When LaIr2Ga2 (space group I4/mmm) is calculated with DFT (r2SCAN), the unit-cell parameter a is 4.305 Å, the c-axis length is 10.16 Å, the calculated density is 11.69 g/cm3 and the average nearest-neighbour interatomic distance is 2.644 Å. When HfNi2Al5 (space group I4/mmm, No. 139) ((001) plane strained biaxially by -4.5%) is calculated with DFT (r2SCAN), the unit-cell parameter a is 3.799 Å, the c-axis length is 14.89 Å, the calculated density is 6.658 g/cm3, the average nearest-neighbour interatomic distance is 2.473 Å, the smallest first-neighbour distance of nickel is 2.401 Å and the distance from nickel to the furthest atom in its first coordination sphere is 2.692 Å.